Simulation summary

crystal & space group & method & result \\
\hline
SmDyNBrCl2 & C2/m & r²SCAN+rVV10 & mean Bader basin volume (Sm) 17.4 Å³; mean Bader basin volume (Dy) 15.0 Å³; mean Bader basin volume (N) 17.1 Å³; mean Bader basin volume (Br) 36.7 Å³; mean Bader basin volume (Cl) 27.2 Å³ \\
Sr6Y2Al4O15 & C2 & DFT-r2SCAN & mean Bader basin volume (Sr) 16.9 Å³; mean Bader basin volume (Y) 12.0 Å³; mean Bader basin volume (Al) 3.6 Å³; mean Bader basin volume (O) 16.5 Å³ \\
Fe3Co & Cmmm & DFT-r2SCAN & mean Bader basin volume (Fe) 11.3 Å³; mean Bader basin volume (Co) 11.9 Å³ \\
Sr4Mg3 & P6/mmm & DFT-r2SCAN & mean Bader basin volume (Sr) 35.7 Å³; mean Bader basin volume (Mg) 45.9 Å³ \\
Tl3PaPu3S8 & R-3m & r²SCAN+rVV10 & mean Bader basin volume (Tl) 31.5 Å³; mean Bader basin volume (Pa) 19.8 Å³; mean Bader basin volume (Pu) 20.8 Å³; mean Bader basin volume (S) 30.3 Å³ \\
Ba13Sn8Si6P22 & I-42m & r²SCAN+rVV10 & mean Bader basin volume (Ba) 27.8 Å³; mean Bader basin volume (Sn) 29.3 Å³; mean Bader basin volume (Si) 8.6 Å³; mean Bader basin volume (P) 31.0 Å³ \\
La6FeSn2 & P-62m & DFT-r2SCAN & mean Bader basin volume (La) 28.4 Å³; mean Bader basin volume (Fe) 30.4 Å³; mean Bader basin volume (Sn) 42.6 Å³ \\
K2NaUCl6 & P21/c & r²SCAN+U & mean Bader basin volume (K) 22.2 Å³; mean Bader basin volume (Na) 9.3 Å³; mean Bader basin volume (U) 21.6 Å³; mean Bader basin volume (Cl) 36.7 Å³ \\
Ca2IrGa3 & R-3m & DFT-r2SCAN & mean Bader basin volume (Ca) 13.3 Å³; mean Bader basin volume (Ir) 26.4 Å³; mean Bader basin volume (Ga) 19.8 Å³ \\
C4H4ClN3 & P21/c & r²SCAN+rVV10 & mean Bader basin volume (C) 9.1 Å³; mean Bader basin volume (H) 4.2 Å³; mean Bader basin volume (N) 14.2 Å³; mean Bader basin volume (Cl) 27.4 Å³ \\
Hf2PdCu & P4/mmm & DFT-r2SCAN & mean Bader basin volume (Hf) 14.8 Å³; mean Bader basin volume (Pd) 21.9 Å³; mean Bader basin volume (Cu) 18.0 Å³ \\
SnTcF6 & R-3 & DFT-r2SCAN & mean Bader basin volume (Sn) 20.0 Å³; mean Bader basin volume (Tc) 10.6 Å³; mean Bader basin volume (F) 16.2 Å³ \\
CeMnIrSi2 & I-4m2 & DFT-r2SCAN & mean Bader basin volume (Ce) 19.2 Å³; mean Bader basin volume (Mn) 12.0 Å³; mean Bader basin volume (Ir) 22.7 Å³; mean Bader basin volume (Si) 15.7 Å³ \\
Ca2CuZn3Ga4 & P-4m2 & DFT-r2SCAN & mean Bader basin volume (Ca) 14.3 Å³; mean Bader basin volume (Cu) 17.4 Å³; mean Bader basin volume (Zn) 18.8 Å³; mean Bader basin volume (Ga) 20.6 Å³ \\
Cs2LiTlF6 & Fm-3m & DFT-r2SCAN & mean Bader basin volume (Cs) 30.2 Å³; mean Bader basin volume (Li) 3.6 Å³; mean Bader basin volume (Tl) 14.5 Å³; mean Bader basin volume (F) 15.0 Å³ \\
CoMn4O8 & C2/m & r²SCAN+U & mean Bader basin volume (Co) 7.4 Å³; mean Bader basin volume (Mn) 8.0 Å³; mean Bader basin volume (O) 13.4 Å³ \\
Y3SiN & Cmcm & DFT-r2SCAN & mean Bader basin volume (Y) 17.4 Å³; mean Bader basin volume (Si) 34.7 Å³; mean Bader basin volume (N) 16.7 Å³ \\
LaMg4Rh & Pmma & DFT-r2SCAN & mean Bader basin volume (La) 28.7 Å³; mean Bader basin volume (Mg) 14.7 Å³; mean Bader basin volume (Rh) 52.5 Å³ \\
Rh7Pt3 & C2/m & DFT-r2SCAN & mean Bader basin volume (Rh) 13.5 Å³; mean Bader basin volume (Pt) 15.7 Å³ \\
Ag3Te & I4/mmm & DFT-r2SCAN & mean Bader basin volume (Ag) 18.7 Å³; mean Bader basin volume (Te) 26.6 Å³ \\
Hf2Ti4Ga3C3 & C2/c & DFT-r2SCAN & mean Bader basin volume (Hf) 14.1 Å³; mean Bader basin volume (Ti) 9.5 Å³; mean Bader basin volume (Ga) 21.8 Å³; mean Bader basin volume (C) 13.2 Å³ \\
CrNi9Ge2 & P4/mmm & DFT-r2SCAN & mean Bader basin volume (Cr) 9.6 Å³; mean Bader basin volume (Ni) 10.8 Å³; mean Bader basin volume (Ge) 12.4 Å³ \\
BaCa2Zn2Sn2 & R-3m & DFT-r2SCAN & mean Bader basin volume (Ba) 32.4 Å³; mean Bader basin volume (Ca) 14.6 Å³; mean Bader basin volume (Zn) 24.6 Å³; mean Bader basin volume (Sn) 44.1 Å³ \\
SnGeSb2 & R-3m & r²SCAN+rVV10 & mean Bader basin volume (Sn) 25.1 Å³; mean Bader basin volume (Ge) 21.1 Å³; mean Bader basin volume (Sb) 29.0 Å³ \\